{"compound": "Ba₂LaNbO₆", "space_group": "#12", "method": "PW91", "theoretical electronic band gap [eV]": 3.13}
{"compound": "ZrHf₃Si₈", "space_group": "#8", "system": "on the lattice of ZrTi3Si8", "method": "DFT-PBE", "theoretical electronic band gap [eV]": 0.00}
{"compound": "In₂GaBN₄", "space_group": "#156", "method": "DFT-PBEsol", "average volume per atom [A^3/atom]": 12.0}
{"compound": "Ga₃AlP₄", "space_group": "#38", "system": "+1% biaxial strain in the (001) plane", "method": "PBE0@PBE", "theoretical Eg^dir [eV]": 2.942}